Computed values

Crystal  Symmetry  System  Functional  Remark  Result
fluorinated (0001)-oriented alpha-phase Al$_2$O$_3$, fluorine areal density 10.2×10¹⁴ cm⁻²  -  reaction Al* + pyridine(g) → Al(py)* (py = pyridine) at a top Al atom (originally bonded to 3 F and 3 O), rebuilt surface geometry, in-plane cell area 1.37 nm²  ωB97M-V//r2SCAN+rVV10  not checked against measurements; a state may be metastable; the starting site has a lower form; the surface has many rebuilt forms, and lower ones may exist  reaction energy ΔE for taking up the ligand -2.47 eV
NH$_2$(ads) on Cl-precovered Rh(111) with an Cl areal density of 4.0 × 10^14 cm⁻²  -  surface cell area 1.01 nm²  optB88-vdW//rev-vdW-DF2  the same calculation in rev-vdW-DF2 missed its lab check on clean surfaces  formation energy w.r.t. NH$_3$(g) + H$_2$(g) -0.39 eV; change in adsorbate binding energy from the clean surface (positive = weakened, negative = strengthened) 0.09 eV
AlCl3(ads) on clean Mo(110)  -  molecular adsorbate, areal density 0.89 nm⁻²  r2SCAN+rVV10  at best metastable, as a reacted form is lower in r2SCAN+rVV10  deformation energy of the surface 0.19 eV; adsorbate deformation energy 2.13 eV; interaction energy between the deformed adsorbate and the deformed surface -5.07 eV; nonlocal dispersion contribution to the adsorption energy -0.48 eV; adsorption ΔZPE 0.00 eV; highest harmonic ν̃ of the adsorbate 532 cm-1
heavily Nb-doped In$_2$O$_3$ (Ia-3) with 3.12% substitution on the In sublattice (9.5×10²⁰ cm⁻³)  -  periodic array of neutral dopants, site beside 6 O, at the undoped r2SCAN lattice, site symmetry 2  r2SCAN  not checked against measurements; another form is close in energy, and other methods may prefer it  average bond length around Nb 2.024 Å; shortest bond length around Nb 1.947 Å; d$_{max}$(Nb–NN) 2.162 Å; off-centre displacement of niobium 0.05 Å; avg. NN bond length of the replaced host atom (undoped) 2.189 Å; direction-averaged linear strain of the lattice at zero stress 0.226 %
gaseous CHCl3  -  name: trichloromethane  r2SCAN-D4//ωB97X-D3(BJ)  not checked against measurements  adiabatic electron affinity (AEA) with the anion as a loose complex of fragments 1.22 eV; vertical electron detachment energy of the weakly bound anionic fragment complex 3.63 eV
Si$_{0.5}$Ge$_{0.5}$(100)-2×1 surface with one hydrogen atom bonded to each end of every dimer  -  HfCl4 adsorbed, at a gas pressure of 10 Pa, in a 1.22 nm² simulation cell  transition-state theory on ωB97M-V//r2SCAN+rVV10  not checked against measurements; one random arrangement of the alloy  lg θ$_{eq}$ for molecular adsorption at 250 °C, with no reactions considered -7.1
elementary step AlHF* + * → AlH* + F* on Ir(111)  -  -  rev-vdW-DF2  this method puts whole depositions too far uphill; a bond is so stretched that an adsorbate may be little more than its pieces  Δ$_r$E for separately adsorbed species 2.45 eV
thiospinel CuZr$_2$S$_4$  -  relaxed using the r2SCAN functional  HSE06 + Boltzmann transport with a constant mean free path  the same calculation in r2SCAN missed its lab check  295 K ordinary Hall coeff. (low field, − for electrons, + for holes) -8.24 ×10⁻¹⁰ m³/C
atomic H adsorbed on aminated monoclinic HfO2(001), with 3.8 bridging NH2 and 3.8 bridging OH per nm²  -  adsorbate surface density 0.95 × 10¹⁸ m⁻²  RPBE-D3//r2SCAN+rVV10  not checked against measurements; a self-trapped state could be lower; the gap nearly closes, so it's sensitive to the cell and method; the surface is metastable, as it has a lower form; a bond of the surface opens  E$_{slab}$+ads − E$_{slab}$ − E$_{ads}$,free -0.69 eV; E$_{ads}$ (vs. ½ H$_2$) 1.60 eV
α-cristobalite SiO$_2$(101) slab with single (Q3) silanols at a coverage of 4.9 nm⁻²  -  C atom (in C9H16HfN2; bonded to 3 H and N; one of 3 alike) of the adsorbed product of the step O-Hf(C5H5)(NMe2)2* + H → O-Hf(C5H5)(NMe2)(NMeCH2)* + H2 (earlier: HfCp(NMe2)3 binds at O-H and loses NMe2 as HNMe2), adsorbed at a surface density of 0.61 × 10¹⁴ per cm²  r2SCAN ΔSCF on r2SCAN+rVV10 geometries  its lab check passed, but had no case like this; the product may have lower forms  C 1s core ionization energy (relative to the vacuum level of the surface with no adsorbate, calibrated using one experimental peak) 291.11 eV
3-cation-layer free-standing (0001) slab of hexagonal wurtzite AlN (P63mc)  -  2×2 supercell, 3 F⁻ adsorbed on the positive surface and as many H⁺ on the negative surface per 33 Å² cell  LDA on r2SCAN+rVV10 geometries  not checked against measurements  surface energy (mean of both faces, relative to the crystal and free HF at 0 K) -0.12 J m⁻²; total energy referenced to the bulk P63mc wurtzite crystal and isolated HF molecules (T = 0 K) -41.5 meV per cation
cubic Ir$_3$Sn$_7$  Im$\bar{3}$m  relaxed using the r2SCAN functional  HSE06 + Boltzmann transport with a constant mean free path  the same calculation in r2SCAN missed its lab check; its Fermi surface is small, so slight doping could change this greatly  apparent carrier concentration from the magnitude of the mean Hall coefficient at 295 K 0.0147 ×10²² cm⁻³; μ$_H$/λ at 295 K (mean free path λ in nm) 12.2 cm²/Vs
the reaction PF3* → PF2* + F* on Ni/Si-terminated NiSi(111)  -  -  harmonic transition-state theory on RPBE//rev-vdW-DF2  -  log10 k$_f$(200 °C) in s⁻¹ 4.9; log10 k$_f$(300 °C) in s⁻¹ 6.3; log10 k$_f$(400 °C) in s⁻¹ 7.2; log10 of the reverse rate constant in s⁻¹ at 300 °C, per site at unit coverages -3.6; log10 of the fraction of gas-phase collisions with the surface that lead to reaction at 300 °C -8.3
added fluorine atom in amorphous Ta$_{36}$Si$_{14}$N$_{50}$  -  average over simulation cells, lowest-energy site half occupied, in equilibrium with F$_2$ treated as an ideal gas  r2SCAN  not checked against measurements; a cell of the glass isn't fully settled; a learned potential made the glass  decadic logarithm of the 25 °C gas pressure in bars -128.5; decadic logarithm of the 100 °C gas pressure in bars -100.9; decadic logarithm of the 400 °C gas pressure in bars -52.0
pair of neutral N and Rb atoms in vacuum  -  collision: head-on, energy: CM frame, electronic state: lowest found  scalar-relativistic ωB97M-V  not checked against measurements  r$_{min}$(E = 1000 eV) 0.408 Å; r$_{min}$(E = 3000 eV) 0.2601 Å
cleavage of the Ga–N bond by HF in water for the Ga(OH)$_2$(H$_2$O)-NHGa(OH)$_2$(H$_2$O) cluster model of GaN  -  3 additional explicit water molecules, 1 M etchant, pathway in which the metal first binds the incoming group  ωB97M-V/SMD//B3LYP-D4  this method missed its lab check; includes the metal's uptake of water; the metal may hold too few waters; forms with a further bridge, which can be much lower, were left out  Gibbs free energy of association of the separated reactants into the reactant complex at 25 °C -10.6 kJ mol⁻¹; ΔG$_{TS1}$ referenced to the separate reactants (Ga–F bond making and H transfer, T = 25 °C) 13.8 kJ mol⁻¹; relative Gibbs energy ΔG of the intermediate (bond uncleaved, incoming non-water group bound to the metal, 25 °C, separated reactants as zero) -29.1 kJ mol⁻¹; G$_{rel}$(TS2) at 25 °C (Ga–N bond rupture, isolated reactants = 0) 24.0 kJ mol⁻¹; G(product complex) − G(separated reactants) at 25 °C -39.5 kJ mol⁻¹